Calculated properties

Compound & Symmetry & measured & Theory & Remark & Calculated band-gap energy [eV] \\
\hline
K$_2$Li$_2$CuGaSe$_4$ & Ibam & - & hybrid DFT (HSE06) & - & 2.65 \\
Ag2CdGeO4 & I-42m & - & hybrid DFT (HSE06) & - & 1.27 \\
lithium metagermanate & C2/m & Li2GeO3 (phase not stated): optical gap 6.0 eV (approximate value, photoluminescence) & r²SCANh & - & 6.38 \\
Ni2MnAl & Fm-3m & - & DFT (r2SCAN) & - & 0.00 \\
Hf$_3$MoN$_4$ & Pm$\bar{3}$m & - & DFT (r2SCAN) & - & 0.00 \\
Ga$_6$Te$_5$Se & P$\bar{1}$ & - & r²SCAN+rVV10 & - & 1.30 \\
NdAgTe$_2$ & P$\bar{4}$2$_1$m & - & hybrid DFT (HSE06) & 4f levels left out & 1.49 \\
MgB$_{16}$N$_{16}$ & P$\bar{6}$m2 & - & DFT (r2SCAN) & - & 2.92 \\